First-principles data

HISS predicts that N on O's site next to a vacancy of Ga in β-Ga2O3 (C2/m) (on the Ga site with 4 O neighbours at a mean 1.84 Å and the O site with 3 Ga neighbours at a mean 1.87 Å, net spin 0 μB at charge +2 and 1 μB at charge +1) (remark: one charge is never the lowest (negative U); the same atoms are lower as another defect; it has rearranged away from the named sites; such values missed their lab check) has a relaxation energy (charge +2, from the geometry of charge +1) of 1.79 eV, a Huang Rhys factor (charge +2, from the geometry of charge +1) of 43, an effective phonon energy (charge +2, along the +2/+1 configuration coordinate) of 38 meV, a relaxation energy (charge +1, from the geometry of charge +2) of 1.77 eV, a Huang Rhys factor (charge +1, from the geometry of charge +2) of 40 and an effective phonon energy (charge +1, along the +2/+1 configuration coordinate) of 40 meV.

HISS gives an O vacancy near the interface of orthorhombic Hf0.5Zr0.5O2(100) on amorphous Al2O3 (5.9 Å into the orthorhombic Hf0.5Zr0.5O2 from interface 1, total charge 0, reaction: among the atoms of the O vacancy + H2, a step that breaks Zr-H and Hf-H and forms Hf-H) (remark: one path at one site in one model; a more direct path may be much lower; a doubtful saddle; no saddle lies above both ends; not checked against measurements) a reverse barrier of 0.89 eV.

HSE06 gives interstitial F next to interstitial O in diamond cubic Si (Fd-3m) (net spin 1 μB at charge 0 and 0 μB at charge -1, in a metastable form at charge 0) (remark: one charge is never the lowest (negative U)) a mass-weighted displacement ΔQ between the charge states (0/-1) of 2.00 amu^½ Å and a largest displacement of an atom between the charge states (0/-1) of 0.22 Å.

LC-ωPBE-D3(BJ)/SMD//B3LYP-D4 predicts that Si(OH)$_{2}$F-OH(aq) hydrolysis via Si–O scission (microsolvated by 3 additional waters, in pure water, associative channel) (remark: this method missed its lab check; the change with temperature is unreliable) has a log10 of the Eyring rate per bond in s⁻¹ (80 °C, in pure water) of 2.9 and a log10 of the Eyring rate per bond in s⁻¹ (160 °C, in pure water) of 2.9.

r²SCAN predicts that Sn on Ga's site near the interface of amorphous SiO2 on amorphous InGaZnO4 (model 2) (3.9 Å into the amorphous InGaZnO4 from interface 1, at a site bonded to 4 O) (remark: one site in one model; shallow levels aren't counted) has a stable charge across the gap of amorphous InGaZnO4 of 1 e.

r²SCAN+rVV10 predicts that the band of the Si-O stretch of OH bonded to Si (mixed with the bend of OH bonded to Si; the lower in wavenumber of 2 such; 2 modes per cell) at the reacting site after the step O-SiH2I* + H2O → O-SiH2(OH)* + HI (earlier: SiH2I2 binds at O-H and loses I as HI) on α-cristobalite SiO$_{2}$(101) surface with 4.9 single silanol groups per nm² (cell area 1.6 nm²) (remark: not checked against measurements; the product may have lower forms) has an infrared intensity (per cell, field normal to the surface) of 77 km/mol.

r²SCAN predicts that an In atom (bonded to 6 O; 3.57 Å from the defect) at an O vacancy (charge +2; the missing O was bonded to 2 In and 1 Ga; nearest metals Ga at 1.7 Å, In at 2.1 Å, In at 2.3 Å, In at 3.2 Å and Ga at 3.3 Å) in amorphous phase of In-Ga-Zn-O with 3:1:1 cation stoichiometry (remark: such values missed their lab check, which had only other elements; a learned potential made the glass; the sign means little, as η is near 1) has a quadrupole coupling C_Q of ¹¹⁵In of 213 MHz and a field-gradient asymmetry η of 0.91.

r²SCAN predicts that an O atom (bonded to 1 In and 2 Zn; 3.10 Å from the defect) at an O vacancy with one H 3.0 Å away (charge -1; as H on metal; the missing O was bonded to 2 In and 1 Zn; the metals nearest to the vacant site are In at 1.4 Å, In at 2.4 Å, Zn at 2.6 Å, Ga at 3.1 Å and In at 3.7 Å) in underdense amorphous InGaZnO$_{4}$ of density 4.75 g/cm³ (remark: not checked against measurements; a learned potential made the glass; metals trap two of the electrons, and in HSE06 such forms are almost never as stable as charge +1; without the cell's charged background, about 0.2 eV higher per unit of positive charge; with the core hole its sign may differ) has an initial-state O 1s binding-energy shift (relative to its element's mean in the defect-free film) of -1.15 eV and an initial-state O 1s binding-energy shift (relative to the same atom without the defect) of -0.47 eV.